r2SCAN predicts that PbWO3 [Pm-3m] has a volume of 13 Å³/atom.
PBEsol+U+D3(BJ)-ATM predicts that BeZn2Se3 [P3m1] (at 1 GPa) has a volume of 20 Å³/atom.
HISS predicts that Ga3AlSbP3 [Pm] has an electron effective mass of 0.30 m_e.
DD-r²SCANH gives InAlTe3 [Cc] a computed band gap of 1.8 eV.
PET-OMAD-S (machine-learned potential) predicts that Sc3InYN5 [R3m] has an elastic constant C44 of 110.0 GPa, a Poisson's ratio (Hill average) of 0.227, a longitudinal speed of sound in a polycrystal of 7.856 km/s, a transverse speed of sound in a polycrystal of 4.667 km/s and an elastic Debye temperature of 671.4 K.
PET-OMAD-S (machine-learned potential) gives CaSc2O4 [Cmcm] a bulk modulus of 152 GPa.
PBEsol gives PbIn4P4Se [R3m] a volume of 28 Å³/atom.
r2SCAN predicts that MgZn2O3 [Pmm2] has a lowest optical phonon at the zone centre (negative if imaginary) of 71.19 cm⁻¹, a mean lattice thermal conductivity at 300 K of 28.56 W/(m K) and a mean lattice thermal conductivity at 300 K with a single isotope of each element of 30.73 W/(m K).
MACE-MPA-0 (machine-learned potential) predicts that AgNiSn [P4/nmm] has a lowest optical phonon at the zone centre (negative if imaginary) of 59.06 cm⁻¹.
HSE06 gives VNi5 [Cmmm] a computed band gap of 0.0 eV.
r2SCAN gives MnNi5Sn2N2 [I4/mmm] (remark: doubtful: the cell and its end members may not have kept one structure) an energy of mixing from Mn3SnN and Ni3SnN in the Pm-3m structure of -36.24 meV/atom.
r2SCAN predicts that Mg2Ti2Zr [I4/mmm] has a density of states within about 0.2 eV of the Fermi level of 0.824 states/eV per atom.
r²SCAN-L predicts that Ga5Sb3N6As2 [P3m1] (remark: doubtful: it includes the strain energy of another functional's geometry) has a formation energy of 0.1 eV/atom.
MS0 predicts that LuCuO2 [P63/mmc] (-1.5% biaxial strain in the (10-10) plane, other dimensions held) has a computed smallest direct gap of 2.858 eV.
r²SCAN+D3(BJ) gives Sb4S3SeTe2 [R3m] (under +5.4% shear between [11-20] and [1-100]) a mean distance to the nearest neighbour of 2.758 Å, a shortest distance from Sb to its first shell of neighbours of 2.581 Å and a longest distance from Sb to its first shell of neighbours of 3.158 Å.
r2SCAN gives Si3Ge2Sn [I-4m2] (-1.2% [001] uniaxial strain) a computed band gap of 0.3 eV.